## Hf2ZrVN4 (space group R3m, rhombohedral)
MS0 results
mean density of states in a window of roughly ±0.4 eV centred on EF: 0.467 states/eV per atom

## Pt3NiAl2 (space group C2/m), Ag substituting for Pt (next to 6 Al, 2 Ni and 4 Pt), 1 in 18
optB88-vdW results
mean density of states in a window of roughly ±0.4 eV centred on EF: 0.391 states/eV per atom